hexagonal Ga<sub>3</sub>Ti<sub>4</sub> (No. 191) / PET-MAD-S 1.6 (machine-learned potential) / volume: 15.5 Å^3/atom